First-principles data

bare amorphous Al₂O₃ substrate, surface Al atom (bonded to 3 O, and to Cl of the adsorbate; 0.2 Å below the adsorbate-free surface's top heavy atom) beside intact adsorbed SiMe3Cl, coverage = 0.90/nm2 by HSE06 ΔSCF on r2SCAN+rVV10 geometries (remark: its lab check passed, but had no case like this; one small patch, and a learned potential made the glass; at best metastable, as a reacted form is lower) → Al 2p3/2 CLS relative to the substrate component -0.38 eV
AlN(0001) with 0.75 F per top-layer Al atom, surface Al atom (bonded to F and 3 N; 1.7 Å below the adsorbate-free surface's top heavy atom) beside intact adsorbed HNMe2, coverage = 1.00/nm2 by r2SCAN ΔSCF on r2SCAN+rVV10 geometries (remark: its lab check passed, but had no case like this; the slab has an unscreened polarization field; the slab's own field lowers the top's lines by roughly 0.55 eV against the substrate's; a bond of the surface opens) → Al 2p3/2 CLS relative to the substrate component -0.27 eV, initial-state contribution to the Al 2p3/2 core-level shift relative to the substrate peak -0.68 eV